reaction Mo(CH2CHCH2)Cp(CO)2* → Mo(cyclo[CCHCHCHCH])(CH2CHCH2)(CO)2* + H* on Mo(110) precovered with 1.1 (Cp) per nm², 1.75 nm² cell by r2SCAN+rVV10//rev-vdW-DF2 (remark: the same calculation in rev-vdW-DF2 missed its lab check on clean surfaces' barriers; it may split as it lands) -> forward barrier E_a,fwd, referenced to the adsorbed reactant 0.96 eV
the reaction Al(CH3)* → Al* + CH3* on Ru(10-15) by r2SCAN+rVV10//rev-vdW-DF2 (remark: the same calculation in rev-vdW-DF2 missed its lab check) -> forward barrier E_a,fwd, referenced to the adsorbed reactant 0.11 eV